DFT results

According to r²SCAN+U, SrFeIrO6 (P312) has a net magnetic moment μ of 0.00 μ_B/atom. According to r²SCAN+U, Ca$_3$Fe$_6$Sn$_2$O$_{16}$ (Pm) has a net magnetic moment μ of 0.00 μ_B/atom. According to r2SCAN meta-GGA, Cr$_2$NiPt$_6$ (Fmmm) has a net magnetic moment μ of 0.00 μ_B/atom. According to r²SCAN+rVV10, K$_4$TlPu$_3$Se$_8$ (R$\bar{3}$m) has a net magnetic moment μ of 0.90 μ_B/atom. According to r2SCAN meta-GGA, FeRhPd$_6$ (P4/mmm) has a net magnetic moment μ of 0.84 μ_B/atom. According to r²SCAN+U, CaNi$_2$PaO$_6$ (P2$_1$) has a net magnetic moment μ of 0.10 μ_B/atom. According to r²SCAN+U, CsMoF$_5$ (C2/c) has a net magnetic moment μ of 0.00 μ_B/atom. At the r2SCAN meta-GGA level, NaV5S8 (Cm) shows a net magnetic moment μ of 0.14 μ_B/atom. At the r²SCAN+U+rVV10 level, Na$_3$VBr$_6$ (C2) shows a net magnetic moment μ of 0.20 μ_B/atom. According to r2SCAN meta-GGA, Ba$_4$LaPt$_3$O$_{12}$ (C2/m) has a net magnetic moment μ of 0.05 μ_B/atom. At the r2SCAN meta-GGA level, Fe$_2$NiAl$_3$ (Pmmm) shows a net magnetic moment μ of 0.00 μ_B/atom. According to r2SCAN meta-GGA, BaCu$_2$GaSe$_4$ (I$\bar{4}$2m) has a net magnetic moment μ of 0.03 μ_B/atom. At the r2SCAN meta-GGA level, Mn$_5$PdPt$_6$ (Immm) shows a net magnetic moment μ of 0.00 μ_B/atom. According to r²SCAN+U, Ce$_4$MoO$_{10}$ (R$\bar{3}$m) has a net magnetic moment μ of 0.13 μ_B/atom. At the r2SCAN meta-GGA level, Ce$_2$UTaN$_4$ (P2/m) shows a net magnetic moment μ of 0.08 μ_B/atom. According to r²SCAN+rVV10, Sr$_6$As$_2$PTe (P2$_1$/c) has a net magnetic moment μ of 0.10 μ_B/atom.